{"formula": "rhombohedral CdMgSTe", "sg": "R3m, No. 160", "xc": "PBEsol", "computed lowest direct band-gap energy E_dir [eV]": 0.758}